Relaxed structures from a DFT study of S on Zn's site at the perfect screw dislocation in ZnS (F-43m)

They can include metastable forms and reference structures, such as a clean host or a free molecule. Learned potentials proposed many of the starting structures, and made any amorphous part.

The defect in the dipole's cell (S289Zn287, charge +2), relaxed in r2SCAN:
576
Lattice="20.1315 -18.6379 1.9058 19.5898 18.6379 -1.9058 0 0 15.2456" pbc="T T T"
S 11.753 8.901 -0.894
Zn 24.973 6.644 -0.657
Zn 27.187 9.745 -0.749
S 24.983 8.968 -0.599
Zn 13.964 9.64 -0.647
S 13.969 11.97 -0.57
S 22.778 5.856 -0.539
Zn 18.36 6.577 -0.524
S 18.367 8.909 -0.518
Zn 20.561 9.71 -0.5
S 20.555 12.039 -0.374
Zn 16.162 12.765 -0.394
Zn 22.75 12.837 -0.421
S 22.703 15.165 -0.195
S 16.158 15.091 -0.117
Zn 18.332 15.91 -0.103
S 1.887 -0.381 0.166
Zn 4.068 0.428 0.217
Zn 25.149 -2.633 0.281
S 35.007 -0.448 0.341
Zn 37.203 0.369 0.252
Zn 11.913 -2.743 0.392
S 8.47 -0.349 0.409
S 4.033 2.753 0.443
Zn 6.224 3.533 0.618
Zn 32.743 3.458 0.643
S 6.225 5.865 0.667
S 29.912 -3.554 0.75
Zn 30.467 0.366 0.842
S 30.528 2.674 0.84
S 32.714 5.785 0.78
Zn 29.761 -5.816 0.943
Zn 8.436 6.588 0.896
Zn 28.298 6.611 1.009
Zn 10.659 9.647 1.009
Zn 9.793 -5.761 1.127
S 10.656 2.679 1.065
S 12.856 5.776 1.135
S 28.293 8.939 1.125
Zn 10.634 0.35 1.157
S 26.093 5.849 1.221
S 7.593 -6.561 1.311
Zn 12.865 3.437 1.269
Zn 26.08 3.532 1.267
Zn 15.06 6.543 1.294
S 15.066 8.876 1.269
Zn 23.868 9.741 1.323
S 9.805 -3.43 1.362
S 17.28 2.684 1.438
S 23.89 2.75 1.439
S 19.471 5.817 1.387
Zn 21.661 6.621 1.37
S 21.671 8.949 1.398
Zn 17.263 9.666 1.391
S 28.329 -0.413 1.467
Zn 19.465 3.489 1.48
S 17.259 11.997 1.508
S 23.862 12.071 1.463
Zn 19.45 12.803 1.548
Zn 5.299 -2.663 1.638
S 15.118 -0.457 1.557
Zn 17.296 0.356 1.638
Zn 31.856 -2.831 1.719
S 21.714 -0.39 1.71
Zn 23.868 0.441 1.686
Zn 21.6 15.94 1.745
S 19.417 15.129 1.783
S 19.667 -3.512 2.03
Zn 21.842 -2.705 2.034
Zn 15.242 -2.761 2.061
S 5.173 -0.356 2.105
S 38.319 -0.41 2.124
Zn 0.786 0.398 2.095
S 26.312 -3.462 2.155
Zn 19.761 -15.149 2.319
S 17.516 -6.635 2.34
Zn 19.699 -5.838 2.281
S 13.077 -3.558 2.303
Zn 28.515 -2.713 2.273
Zn 33.877 0.326 2.303
Zn 7.343 0.449 2.318
S 17.562 -15.946 2.364
S 19.746 -12.819 2.425
Zn 21.942 -12.029 2.441
S 21.943 -9.693 2.423
Zn 17.522 -8.965 2.444
S 24.139 -6.573 2.355
Zn 15.331 -12.077 2.529
Zn 24.138 -8.916 2.497
Zn 13.101 -5.871 2.548
Zn 26.332 -5.809 2.482
S 31.702 -0.527 2.52
S 33.844 2.659 2.509
S 7.337 2.768 2.535
S 15.326 -9.75 2.574
S 28.573 -9.708 2.701
Zn 31.612 6.591 2.715
Zn 29.404 3.498 2.791
S 9.546 5.809 2.83
Zn 10.903 -8.916 2.86
S 30.819 -6.666 2.854
Zn 9.541 3.47 2.93
S 29.405 5.819 2.888
S 11.76 8.884 2.941
S 10.901 -6.585 2.985
Zn 11.756 6.549 3.025
Zn 24.977 6.64 3.143
Zn 27.188 9.745 3.058
Zn 33.007 -5.913 3.249
Zn 6.474 -5.783 3.249
S 11.799 -0.519 3.209
S 13.967 2.653 3.208
S 27.204 2.752 3.151
S 16.165 5.78 3.217
S 24.985 8.966 3.205
Zn 13.967 9.632 3.171
Zn 16.161 3.445 3.325
Zn 22.768 3.532 3.341
S 22.781 5.853 3.265
Zn 18.36 6.576 3.289
S 18.367 8.908 3.298
Zn 20.561 9.709 3.313
S 13.973 11.961 3.257
Zn 8.588 -2.618 3.423
Zn 13.972 0.311 3.416
Zn 27.197 0.44 3.363
S 20.587 2.719 3.392
S 20.552 12.039 3.443
Zn 16.161 12.762 3.421
Zn 22.747 12.837 3.393
S 6.421 -3.448 3.498
S 33.025 -3.596 3.559
S 18.423 -0.419 3.571
S 25.026 -0.361 3.568
Zn 20.593 0.396 3.592
S 22.701 15.165 3.626
Zn 35.181 -2.76 3.705
S 16.132 15.088 3.686
Zn 18.311 15.905 3.709
Zn 18.532 -2.735 3.909
S 16.361 -3.544 3.981
S 22.963 -3.48 3.966
Zn 25.137 -2.667 4.002
S 1.894 -0.379 3.977
Zn 4.074 0.43 4.028
S 35.021 -0.452 4.149
Zn 37.21 0.364 4.06
S 20.869 -15.914 4.211
S 20.818 -6.603 4.197
Zn 16.4 -5.865 4.24
Zn 23.003 -5.811 4.233
Zn 11.913 -2.743 4.203
S 8.469 -0.348 4.223
Zn 16.456 -15.18 4.295
Zn 23.061 -15.118 4.259
S 23.053 -12.786 4.348
Zn 18.637 -12.059 4.339
S 18.634 -9.728 4.346
Zn 20.826 -8.937 4.321
S 4.037 2.755 4.255
S 16.438 -12.851 4.417
S 25.255 -9.669 4.416
S 14.214 -6.65 4.442
S 27.466 -6.563 4.413
S 29.712 -3.466 4.418
Zn 6.227 3.536 4.43
Zn 32.738 3.461 4.442
Zn 25.25 -12.008 4.466
Zn 14.218 -8.974 4.494
Zn 30.539 0.358 4.524
S 6.229 5.869 4.479
Zn 27.46 -8.911 4.569
S 30.527 2.681 4.639
S 32.716 5.789 4.591
S 12.011 -9.719 4.735
Zn 29.676 -5.793 4.661
Zn 8.437 6.603 4.702
Zn 28.295 6.628 4.821
Zn 10.641 9.698 4.797
Zn 9.794 -5.76 4.937
S 10.657 2.68 4.88
S 28.293 8.954 4.938
Zn 10.634 0.351 4.971
S 12.858 5.779 4.959
S 26.089 5.87 5.034
S 7.594 -6.56 5.119
Zn 12.866 3.439 5.087
Zn 26.074 3.552 5.059
Zn 15.062 6.545 5.112
S 15.065 8.879 5.093
Zn 23.874 9.739 5.13
S 9.806 -3.43 5.172
S 17.283 2.682 5.249
S 23.889 2.758 5.243
S 19.477 5.815 5.197
Zn 21.667 6.62 5.175
S 21.676 8.947 5.206
Zn 17.263 9.667 5.206
S 28.346 -0.339 5.261
Zn 19.469 3.487 5.286
S 17.251 11.999 5.328
S 23.868 12.068 5.271
Zn 31.796 -2.777 5.409
S 15.117 -0.459 5.368
Zn 17.294 0.353 5.446
Zn 23.889 0.441 5.44
Zn 19.444 12.802 5.364
Zn 5.297 -2.662 5.454
S 21.722 -0.381 5.51
S 19.391 15.129 5.603
Zn 21.581 15.937 5.561
S 19.637 -3.514 5.838
Zn 21.802 -2.699 5.821
Zn 15.244 -2.763 5.869
S 5.172 -0.354 5.92
S 38.329 -0.413 5.932
Zn 0.793 0.397 5.905
S 26.26 -3.453 5.962
Zn 28.402 -2.597 6.027
Zn 19.764 -15.15 6.131
Zn 19.692 -5.84 6.085
S 13.078 -3.556 6.114
Zn 33.882 0.326 6.087
Zn 7.342 0.453 6.132
S 17.569 -15.949 6.176
S 19.747 -12.82 6.237
S 21.941 -9.694 6.233
S 17.51 -6.637 6.15
S 24.128 -6.571 6.16
Zn 15.332 -12.076 6.339
Zn 21.942 -12.029 6.251
Zn 17.521 -8.966 6.253
Zn 24.134 -8.911 6.3
Zn 26.322 -5.797 6.266
S 31.693 -0.516 6.291
S 33.843 2.658 6.313
S 7.338 2.774 6.349
S 15.326 -9.749 6.386
Zn 13.103 -5.869 6.359
S 28.567 -9.691 6.503
Zn 31.613 6.596 6.52
S 30.775 -6.599 6.615
Zn 29.404 3.508 6.571
S 9.546 5.822 6.639
Zn 10.905 -8.91 6.671
Zn 9.543 3.481 6.74
S 29.406 5.829 6.696
S 11.742 8.93 6.742
S 10.903 -6.58 6.797
Zn 11.75 6.581 6.832
Zn 27.189 9.75 6.873
Zn 32.98 -5.894 7.039
S 11.802 -0.518 7.022
S 13.972 2.651 7.021
S 27.195 2.794 6.96
S 16.173 5.777 7.028
Zn 24.977 6.649 6.956
S 24.986 8.973 7.02
Zn 13.957 9.655 6.98
Zn 6.478 -5.783 7.059
Zn 27.166 0.492 7.106
Zn 16.167 3.442 7.137
Zn 22.767 3.539 7.139
S 22.782 5.86 7.077
Zn 18.367 6.573 7.099
S 18.374 8.904 7.108
Zn 20.568 9.705 7.122
S 13.934 11.993 7.068
Zn 8.593 -2.617 7.233
Zn 13.976 0.309 7.229
S 20.588 2.723 7.202
S 20.56 12.034 7.248
Zn 16.139 12.763 7.233
Zn 22.754 12.834 7.2
S 32.959 -3.571 7.311
S 6.426 -3.448 7.308
S 18.422 -0.418 7.38
S 25.008 -0.337 7.362
Zn 20.591 0.4 7.386
S 22.705 15.162 7.43
Zn 35.14 -2.769 7.493
S 16.066 15.093 7.501
Zn 18.268 15.901 7.525
Zn 18.521 -2.734 7.721
Zn 25.045 -2.645 7.741
S 16.354 -3.546 7.795
S 22.902 -3.482 7.764
S 1.886 -0.381 7.795
Zn 4.068 0.428 7.843
S 35.035 -0.454 7.932
Zn 37.225 0.364 7.86
S 20.872 -15.915 8.024
S 20.805 -6.607 8.008
Zn 22.985 -5.813 8.027
Zn 11.917 -2.741 8.016
S 8.471 -0.346 8.034
Zn 16.456 -15.182 8.101
Zn 23.063 -15.118 8.07
Zn 18.636 -12.062 8.148
Zn 20.821 -8.941 8.128
Zn 16.4 -5.867 8.053
S 4.035 2.755 8.069
S 16.438 -12.854 8.228
S 23.053 -12.786 8.16
S 18.63 -9.731 8.157
S 25.25 -9.668 8.225
S 27.446 -6.559 8.217
S 29.678 -3.437 8.194
Zn 30.551 0.389 8.242
Zn 6.226 3.539 8.243
Zn 32.747 3.467 8.241
Zn 25.25 -12.008 8.275
Zn 14.219 -8.972 8.304
S 14.214 -6.649 8.254
S 6.229 5.875 8.292
Zn 27.453 -8.911 8.372
Zn 29.636 -5.769 8.437
S 30.526 2.695 8.43
S 32.717 5.792 8.399
S 12.012 -9.715 8.546
Zn 8.439 6.607 8.514
Zn 28.299 6.628 8.632
Zn 10.635 9.727 8.609
Zn 9.796 -5.757 8.749
S 10.658 2.685 8.689
Zn 10.635 0.355 8.781
S 12.858 5.786 8.757
S 28.295 8.954 8.752
S 7.596 -6.555 8.933
Zn 12.866 3.444 8.893
Zn 26.07 3.571 8.87
S 26.089 5.882 8.854
Zn 15.064 6.548 8.916
S 15.068 8.884 8.888
Zn 23.875 9.739 8.946
S 9.809 -3.427 8.984
S 28.333 -0.29 9.02
S 19.479 5.815 9.011
Zn 21.669 6.618 8.99
S 21.678 8.946 9.021
Zn 17.268 9.667 9.011
S 17.287 2.681 9.062
S 23.885 2.781 9.055
Zn 19.472 3.487 9.099
S 17.258 12 9.122
S 23.868 12.069 9.085
Zn 31.769 -2.781 9.174
S 15.123 -0.458 9.182
Zn 23.844 0.473 9.208
Zn 19.453 12.8 9.165
Zn 5.3 -2.662 9.262
S 21.704 -0.377 9.318
Zn 17.301 0.353 9.261
S 19.401 15.127 9.39
Zn 21.589 15.937 9.361
Zn 21.779 -2.694 9.632
Zn 28.224 -2.532 9.639
S 19.625 -3.516 9.657
S 26.155 -3.461 9.699
Zn 15.247 -2.762 9.686
S 5.172 -0.356 9.73
Zn 0.776 0.39 9.722
S 38.304 -0.417 9.753
Zn 19.764 -15.151 9.941
Zn 19.692 -5.842 9.9
S 13.08 -3.555 9.928
Zn 33.953 0.342 9.859
Zn 7.342 0.453 9.942
S 17.567 -15.95 9.986
S 19.745 -12.822 10.048
S 21.934 -9.696 10.044
S 17.51 -6.638 9.965
S 24.107 -6.578 9.966
Zn 26.286 -5.803 10.05
S 31.747 -0.502 9.984
Zn 15.334 -12.075 10.148
Zn 21.94 -12.032 10.061
Zn 17.521 -8.966 10.065
Zn 24.126 -8.922 10.108
S 33.843 2.664 10.12
S 15.326 -9.749 10.197
Zn 13.104 -5.868 10.172
S 7.339 2.773 10.159
S 28.566 -9.679 10.311
Zn 31.613 6.595 10.328
S 30.737 -6.526 10.433
Zn 29.419 3.5 10.368
S 9.547 5.823 10.448
Zn 10.907 -8.909 10.482
S 29.407 5.816 10.509
S 11.749 8.925 10.532
S 10.904 -6.579 10.609
Zn 9.543 3.48 10.55
Zn 11.753 6.576 10.633
Zn 27.19 9.747 10.687
S 11.802 -0.518 10.832
Zn 27.077 0.524 10.768
S 13.971 2.653 10.828
S 27.201 2.799 10.784
S 16.17 5.78 10.835
Zn 24.976 6.647 10.778
S 24.985 8.971 10.837
Zn 13.965 9.647 10.781
Zn 32.968 -5.888 10.878
Zn 6.479 -5.783 10.872
Zn 16.166 3.445 10.946
S 22.781 5.858 10.895
Zn 18.364 6.575 10.91
S 18.371 8.908 10.917
Zn 20.566 9.707 10.934
S 13.969 11.985 10.853
Zn 8.593 -2.617 11.043
Zn 13.976 0.311 11.039
S 20.589 2.723 11.019
Zn 22.766 3.537 10.965
Zn 16.17 12.774 11.033
Zn 22.752 12.835 11.012
S 6.426 -3.448 11.119
S 20.557 12.037 11.058
S 32.819 -3.545 11.173
S 18.428 -0.417 11.199
S 24.964 -0.287 11.153
Zn 20.596 0.402 11.211
S 22.703 15.163 11.237
Zn 35.085 -2.767 11.315
S 16.113 15.102 11.27
Zn 18.304 15.908 11.312
Zn 24.982 -2.572 11.44
Zn 18.528 -2.732 11.549
S 16.36 -3.544 11.613
S 22.897 -3.477 11.587
S 1.885 -0.382 11.604
Zn 4.067 0.427 11.653
Zn 37.193 0.354 11.687
S 20.865 -15.919 11.836
S 20.815 -6.602 11.825
Zn 22.994 -5.811 11.84
Zn 11.916 -2.741 11.828
S 34.98 -0.454 11.771
S 8.471 -0.347 11.844
Zn 16.462 -15.176 11.911
Zn 23.057 -15.121 11.883
Zn 20.823 -8.938 11.943
Zn 16.401 -5.866 11.867
S 29.278 -3.286 11.899
Zn 30.954 0.432 11.943
S 4.034 2.754 11.879
S 16.439 -12.85 12.039
S 23.049 -12.787 11.972
Zn 18.638 -12.059 11.961
S 18.633 -9.728 11.97
S 25.242 -9.666 12.039
S 27.42 -6.563 12.025
Zn 25.245 -12.012 12.09
Zn 14.219 -8.973 12.116
S 14.215 -6.65 12.067
Zn 6.225 3.536 12.054
Zn 32.748 3.473 12.057
S 6.228 5.871 12.102
Zn 27.448 -8.945 12.19
S 30.513 2.652 12.237
S 32.711 5.789 12.21
Zn 29.621 -5.954 12.345
Zn 8.439 6.599 12.327
S 12.011 -9.718 12.358
Zn 28.298 6.615 12.448
Zn 10.653 9.687 12.422
S 10.657 2.683 12.498
Zn 9.796 -5.759 12.562
Zn 10.635 0.353 12.591
S 12.857 5.783 12.562
S 28.293 8.942 12.564
S 7.595 -6.559 12.746
Zn 12.866 3.442 12.701
Zn 26.062 3.55 12.712
S 26.09 5.862 12.67
Zn 15.061 6.548 12.725
S 15.065 8.884 12.697
S 9.808 -3.429 12.796
S 19.475 5.816 12.822
Zn 21.664 6.62 12.805
S 21.674 8.947 12.833
Zn 17.264 9.671 12.82
Zn 23.87 9.741 12.759
S 28.112 -0.417 12.893
S 17.283 2.683 12.873
S 23.882 2.766 12.881
Zn 19.468 3.489 12.914
S 17.258 12.004 12.934
S 23.865 12.07 12.896
S 15.121 -0.458 12.993
Zn 19.452 12.805 12.978
Zn 5.299 -2.663 13.072
S 21.719 -0.378 13.142
Zn 17.299 0.355 13.074
Zn 23.868 0.462 13.09
Zn 32.157 -2.637 13.194
S 19.404 15.132 13.2
Zn 21.591 15.939 13.172
S 26.226 -3.35 13.422
S 28.188 -2.427 13.393
S 19.652 -3.51 13.478
Zn 15.245 -2.761 13.499
Zn 21.813 -2.687 13.487
S 5.172 -0.357 13.54
Zn 0.779 0.395 13.53
S 38.308 -0.413 13.561
Zn 19.696 -5.837 13.717
S 13.079 -3.557 13.74
Zn 33.882 0.337 13.742
S 17.557 -15.956 13.799
Zn 19.757 -15.153 13.754
S 17.515 -6.635 13.777
S 24.143 -6.535 13.79
Zn 7.342 0.449 13.752
S 19.747 -12.82 13.86
Zn 21.942 -12.026 13.875
S 21.945 -9.683 13.858
Zn 17.522 -8.965 13.878
Zn 24.138 -8.909 13.933
S 31.634 -0.498 13.886
S 33.828 2.661 13.937
Zn 15.334 -12.076 13.961
S 15.326 -9.75 14.009
Zn 26.371 -5.993 13.967
Zn 13.103 -5.87 13.984
S 7.337 2.769 13.97
S 28.57 -9.688 14.125
Zn 31.608 6.583 14.15
S 30.791 -6.593 14.245
Zn 29.409 3.465 14.233
Zn 10.904 -8.915 14.295
S 9.545 5.813 14.26
S 29.405 5.789 14.316
S 10.902 -6.585 14.421
Zn 9.542 3.473 14.362
Zn 11.755 6.56 14.447
S 11.8 -0.519 14.643
S 13.969 2.652 14.638
S 27.206 2.712 14.577
S 16.166 5.78 14.646
Zn 33.022 -5.889 14.661
Zn 6.477 -5.784 14.684
Zn 13.973 0.31 14.849
S 20.585 2.722 14.832
Zn 16.162 3.446 14.757
Zn 22.762 3.536 14.79
S 6.424 -3.449 14.93
Zn 8.591 -2.619 14.855
S 33.09 -3.585 15.024
S 18.428 -0.417 15.009
S 24.96 -0.367 15.023
Zn 20.598 0.401 15.032
Zn 27.096 0.439 14.955
Zn 35.243 -2.752 15.147
S 16.362 -3.544 15.423
S 22.999 -3.481 15.391
Zn 18.531 -2.732 15.361
S 20.866 -15.916 15.646
S 20.823 -6.599 15.633
Zn 16.453 -15.182 15.725
Zn 23.059 -15.118 15.693
Zn 16.4 -5.866 15.678
Zn 23.003 -5.813 15.691
S 23.053 -12.784 15.782
Zn 18.636 -12.06 15.772
S 18.634 -9.728 15.781
S 25.26 -9.661 15.85
Zn 20.826 -8.936 15.759
S 16.435 -12.854 15.851
Zn 25.25 -12.006 15.9
Zn 14.216 -8.977 15.929
S 14.215 -6.652 15.878
S 27.516 -6.569 15.885
Zn 27.473 -8.931 16.02
S 12.009 -9.727 16.169
